Calculated properties

At the r2SCAN on HSE06 geometries level, the Mn–F complex (Mn_Ga–F_i) in wurtzite GaN [P6_3mc, no. 186] (charge -1, spin 2, about Cs symmetry, nucleus: Ga with 4 N at 1.89 to 1.96 Å, 3.23 Å from the atom with the most spin, mean of 2 alike) (remark: the isotropic part lacks core polarization; in a test radical the isotropic part was over 25% off the all-electron value) shows an A_iso(⁶⁹Ga) of 10.7 MHz and a Ga-69 dipolar hyperfine constant A_dip (A∥ = A_iso + 2A_dip) of 0.74 MHz.